Computed values

According to HSE06 on r²SCAN geometries, a Ga atom (neighbours O at 1.87, 1.87 and 1.91 Å; H at 1.51 Å; nearest metal In at 2.96 Å; 1.51 Å from the defect) at an O vacancy holding one H (charge -1; as H on metal; the missing O was bonded to 2 In and 1 Ga; nearest metals Zn at 1.7 Å, In at 2.0 Å, In at 2.5 Å, Zn at 3.0 Å and Ga at 3.5 Å) in amorphous InGaZnO4 quenched at 270 K/ps (remark: such values missed their lab check; a learned potential made the glass; it may ionize in a larger cell; metals trap two of the electrons, and in HSE06 such forms are almost never as stable as charge +1) has a ⁷¹Ga QCC (C_Q) of -39.9 MHz and an asymmetry ηQ of the quadrupole coupling tensor of 0.34.

At the r2SCAN level, Na_W in hexagonal tungsten carbide in P-6m2 (remark: not checked against measurements; may not be converged with the cell's size) shows a heat of solution of sodium (references: bulk Na and bulk W) of 6.42 eV.

According to r²SCAN+rVV10, tetragonal (P42/nmc) ZrO2 (clamped to the polar phase's (101) plane at +3% biaxial strain, in its own lowest orientation) (remark: not checked against measurements; the tetragonal cell is distorted, and is tetragonal only on average) has an average high-frequency dielectric constant ε∞ of 5.02.

At the r2SCAN level, m-phase HfO2 (P21/c) containing lanthanum at 6.25% and tantalum at 6.25% of all cations (epitaxially strained to the (001) plane of the polar phase at +2% biaxial strain, in its own lowest-energy orientation, single Hf28La2Ta2O64 SQS) (remark: not checked against measurements) shows a shortest lattice parameter of the pseudocubic cell of 5.160 Å, a bpc (apc ≤ bpc ≤ cpc) of 5.171 Å and a maximum pseudocubic lattice parameter of 5.379 Å.

According to optB88-vdW//rev-vdW-DF2, the reaction SiI* → I* + Si* on Ni/Si-terminated NiSi(010) (axes b < a < c) (remark: the same calculation in rev-vdW-DF2 missed its lab check; the saddle is mainly another motion than the bond's breaking) has an energy barrier for the surface reaction from the adsorbed initial state of 0.32 eV.

At the a collision-limit estimate on CCSD(T)//PBE0-D3(BJ) level, the gas-phase reaction Zr(vinyl)(OMe)3 → Zr(OMe)3 + vinyl (remark: not checked against measurements) shows an upper-limit estimate of log10(k∞ / s⁻¹) at T = 200 °C of -17.3, an upper-limit estimate of log10(k∞ / s⁻¹) at T = 300 °C of -10.8 and an upper-limit estimate of log10(k∞ / s⁻¹) at T = 400 °C of -6.3.

According to HSE06 on r²SCAN+rVV10 geometries, polar orthorhombic (Pca21) ZrO2 with Mg on 3.12% of the cation sites and compensating vacancies on 1.56% of the O sites ((111) film at -1% biaxial strain, one quasi-random Zr31MgO63 cell, lowest unconstrained path found for polarization reversal in 32 formula units) has a calculated Eg (at the transition state) of 5.43 eV.

According to RPBE//rev-vdW-DF2, adsorbed RuI3 on the Ru/Si-terminated (110) surface of CsCl-type RuSi (remark: the same calculation in rev-vdW-DF2 missed its lab check on binding energies) has a ΔG of adsorption at 200 °C and a pressure of 10 Pa, harmonic adsorbate model of -1.83 eV, a ΔG of adsorption at 300 °C and a pressure of 10 Pa, harmonic adsorbate model of -1.51 eV and a ΔG of adsorption at 400 °C and a pressure of 10 Pa, harmonic adsorbate model of -1.20 eV.

At the r2SCAN level, cubic carbon in Fd-3m (shear plane (111), shear direction [11-2], isotropic tension held at 2 GPa, remaining stresses relaxed, with the hydrostatically expanded crystal as the stress and strain reference) shows a d(C–C) (most elongated C–C bond, shear strain γ = 0%) of 1.543 Å, a d(C–C) (most elongated C–C bond, shear strain γ = 1.4%) of 1.549 Å, a d(C–C) (most elongated C–C bond, shear strain γ = 3.5%) of 1.558 Å, a d(C–C) (most elongated C–C bond, shear strain γ = 7%) of 1.572 Å, a d(C–C) (most elongated C–C bond, shear strain γ = 10.5%) of 1.586 Å and a d(C–C) (most elongated C–C bond, shear strain γ = 14%) of 1.601 Å.

At the harmonic transition-state theory on optB88-vdW//rev-vdW-DF2 level, the reaction CHNH2* → CHNH* + H* on Mo(111) (remark: the same calculation in rev-vdW-DF2 missed its lab check on barriers) shows a 200 °C forward rate constant, log10(k/s⁻¹) of 7.2, a 300 °C forward rate constant, log10(k/s⁻¹) of 8.3, a 400 °C forward rate constant, log10(k/s⁻¹) of 9.1 and a 300 °C reverse rate constant per site at unit coverages, log10(k/s⁻¹) of 1.4.

According to r²SCAN+rVV10//rev-vdW-DF2, the reaction H2* + O* → OH* + H* on Si-terminated tetragonal MoSi2(112) (remark: the same calculation in rev-vdW-DF2 missed its lab check; the surface itself rearranges) has an ETS − EIS, with the reactants adsorbed separately as the initial state of 0.68 eV.

According to LDA, anatase-type TiO2 ((001) film strained 50% of the way to the lattice of CaRuO3, space group I41/amd, the ideal anatase cell's axes a ≤ b) (remark: the same calculation in PBEsol on the r2SCAN+rVV10 structure missed its lab check) has an ε∞,aa of 6.91, a relative permittivity at optical frequencies for E ∥ b of 6.91 and a cc component of the high-frequency dielectric tensor ε∞ of 6.31.

According to r²SCAN+rVV10, an O atom (bonded to Mo; one of 2 alike) of gaseous dichlorodioxomolybdenum (MoO2Cl2) (free molecule) has an oxygen–molybdenum bond length of 1.68 Å.

At the HISS level, As_O in low quartz (silicon dioxide) (net magnetization 0 μB (q = +3), 1 μB (q = +2)) (remark: it has rearranged away from the named sites; an unsure charge correction; a lower state was found; such values missed their lab check) shows a Franck–Condon relaxation energy in charge state +3 after a vertical transition from charge state +2 of 1.81 eV and a Franck–Condon relaxation energy in charge state +2 after a vertical transition from charge state +3 of 2.28 eV.

At the r²SCAN+rVV10//rev-vdW-DF2 level, CCCC adsorbed on Al/Co-terminated CoAl(110) (remark: the same calculation in rev-vdW-DF2 missed its lab check; the slab's lower magnetic state isn't used) shows a reaction energy of formation from gaseous CH4 and gaseous H2 of 6.96 eV.

According to RPBE + dilute-defect thermodynamics with r²SCAN vibrations, Al vacancy in Al3Zr in Pm-3m (remark: the same calculation in r2SCAN missed its lab check on diffusion in compounds) has a log₁₀ of the thermal-equilibrium defect concentration per lattice site at 400 °C at exact stoichiometry of -4.4, a log10 of the equilibrium defect site fraction (per lattice site) at 400 °C, 0.2 at.% Al excess of -5.1 and a log10 of the equilibrium defect site fraction (per lattice site) at 400 °C, 0.2 at.% Zr excess of -3.7.